Computed values

HSE06 run on As_Ga near the interface of Al2O3-capped, cation-terminated In0.5Ga0.5As(001), 0.6 Å into the In0.5Ga0.5As from interface 1, the upper cation-terminated (001) face of In0.5Ga0.5As against Al2O3, at a site bonded to 2 As + 2 O (remark: one site in one model; one charge is only metastable; this method missed its lab check) finished: (-1/-2) charge transition level above the VBM of In0.5Ga0.5As = 1.62 eV, EC − Et (-1/-2, In0.5Ga0.5As) = -1.10 eV, thermodynamic transition level ε(-1/-2) relative to the valence band maximum of amorphous Al2O3 = 3.98 eV, Ec − E(-1/-2), amorphous Al2O3 = 1.46 eV